{"compound": "Mn2Ba3O7", "space_group": "#44", "method": "SevenNet-l3i5 (machine-learned potential)", "remark": "doubtful", "isotropic shear modulus μ (Hill approximation) [GPa]": 46.80, "Young's modulus E in the Hill approximation [GPa]": 118.1, "ν (Hill average)": 0.262, "longitudinal sound speed in the polycrystalline material [km s⁻¹]": 4.911, "aggregate shear-wave velocity VS [km s⁻¹]": 2.788, "Debye characteristic temperature from elastic data [K]": 377.9}
{"compound": "Ti2Rh4Ni2B", "space_group": "I4/mmm", "method": "GGA-PBEsol", "lowest zone-center optical phonon frequency (negative if imaginary) [cm^-1]": 80.33}
{"compound": "Cd5SeTe4", "space_group": "#82", "system": "strained +6.75% in shear between [110] and [001]", "method": "GGA-PBEsol", "harmonic average of the effective mass of holes over crystal directions [m₀]": 0.149, "total energy per atom referenced to zero strain [meV atom⁻¹]": 9.482, "shear stress [GPa]": 1.364}
{"compound": "GaLaH4F2", "space_group": "#139", "method": "B3PW91", "theoretical minimum direct energy gap [eV]": 4.212}
{"compound": "C8H8O2Te2", "space_group": "P-1", "system": "-1% biaxial strain in the (001) plane", "method": "r2SCAN+D3(BJ)", "theoretical minimum direct energy gap [eV]": 0.559}
{"compound": "FeRuP2", "space_group": "#11", "method": "PBEsol+SOC", "mean density of states in a window of roughly ±0.2 eV centred on EF [states/eV per atom]": 0.449, "largest single-site spin moment (m_max) [μ_B]": 0.306, "magnitude of the largest atomic orbital magnetic moment [μ_B]": 0.003}
{"compound": "A15 AuZr3", "system": "(110) plane strained biaxially by -2%", "method": "r²SCAN", "mean density of states in a window of roughly ±0.2 eV centred on EF [states/eV per atom]": 0.953, "total energy per atom referenced to zero strain [meV atom⁻¹]": 10.52, "mean in-plane normal stress in the tension-positive convention [GPa]": -4.305}
{"compound": "zinc blende TaC", "method": "LDA", "mean density of states in a window of roughly ±0.2 eV centred on EF [states/eV per atom]": 0.359, "avg. Fermi velocity vF [10⁵ m/s]": 7.005}
{"compound": "Ru3Pt2Ag", "space_group": "Cm", "system": "-0.5% biaxial strain in the (001) plane", "method": "PET-OMAD-S (machine-learned potential)", "total energy per atom referenced to zero strain [meV atom⁻¹]": 1.055, "mean in-plane normal stress in the tension-positive convention [GPa]": -2.400}
{"compound": "AlFeCr7Ta3", "space_group": "#156", "method": "r²SCAN", "atomic volume [A^3/atom]": 13}
{"compound": "GaRu2Mn", "space_group": "#166", "method": "GGA-PBEsol", "magnetic moment per atom [Bohr magnetons per atom]": 0.0}
{"compound": "C17H10N5O8Se4", "space_group": "#2", "method": "rVV10", "remark": "doubtful", "harmonic average of the effective mass of holes over crystal directions [m₀]": 2.344}